Simulation summary

| Compound | Symmetry | Case | Theory | Remark | Formation energy ΔE_f with the Fermi level at the center of the bandgap [eV] |
|---|---|---|---|---|---|
| ErPrH2Cl4 | P-6m2, no. 187 | Cl vacancy, site 2h at 1/3 2/3 0.37, in equilibrium with the phases into which the crystal would decompose | r²SCAN+rVV10 with HSE06 band edges | further charges may be stable | 0.50 |
| rutile TiO2 | P42/mnm | N on O's site, in the growth that favours it most | r²SCAN with HSE06 band edges | further charges may be stable | 1.97 |
| Hf2N2S | Immm, no. 71 | Hf vacancy, in the growth that favours it most | r²SCAN with HSE06 band edges | - | 4.67 |
| orthorhombic arsenic anhydride | - | substitutional Ge impurity at the As site, site 4a at 0.12 0.65 0.9, in equilibrium with the phases into which the crystal would decompose | r²SCAN with HSE06 band edges | - | 1.47 |
| Ca5SrS6 | C2/m, no. 12 | substitutional La impurity at the Sr site, in the growth that favours it most | r²SCAN with HSE06 band edges | further charges may be stable | -1.01 |
| M-type yttrium orthotantalate | - | Y vacancy, in the growth that favours it most | r²SCAN with HSE06 band edges | - | 2.00 |
| lutetium digermanate (Lu2Ge2O7) | P-1, no. 2 | substitutional Zr impurity at the Lu site, site 2i at 0.24 0.84 0.84, in the growth that favours it most | r²SCAN with HSE06 band edges | further charges may be stable | -0.06 |
| TaSr2N3 | C2/c, no. 15 | native N interstitial, in the growth that favours it most | r²SCAN with HSE06 band edges | further charges may be stable | 1.93 |
| BaPtCl6 | C2/c | K on Ba's site, in equilibrium with the phases into which the crystal would decompose | r²SCAN+rVV10 with HSE06 band edges | further charges may be stable | 1.05 |
| AlCdCuTe3 | Cm, no. 8 | Cd vacancy, in the growth that favours it most | r²SCAN+rVV10 with HSE06 band edges | - | 0.15 |
| Ba3Te2O9 | P63/mmc | K on Ba's site, site 4f at 1/3 2/3 0.56, in the growth that favours it most | r²SCAN with HSE06 band edges | further charges may be stable | 0.40 |
| diindium trisulfide (In2S3) | R-3c, no. 167 | substitutional Sn impurity at the In site, in the growth that favours it most | r²SCAN with HSE06 band edges | - | -0.57 |